Computed values

[DFT (r2SCAN)] Ga7AlN2Sb6 (R3m): heat of formation = 0.03 eV atom⁻¹